{"compound": "MgZn3S3Se", "space_group": "Pm", "method": "PET-MAD-S 1.6 (machine-learned potential)", "energy of formation [eV per atom]": -1.13}
{"compound": "AuGa3", "space_group": "P63/mmc", "method": "SevenNet-l3i5 (machine-learned potential)", "remark": "doubtful: it includes the strain energy of another functional's geometry", "energy of formation [eV per atom]": -0.01}